DFT results

NiMn2FeO6 in P1 by hybrid DFT (HSE06) -> bandgap calculated with the HSE06 hybrid functional 1.60 eV
NiRhF7 in Imma by hybrid DFT (HSE06) -> bandgap calculated with the HSE06 hybrid functional 0.58 eV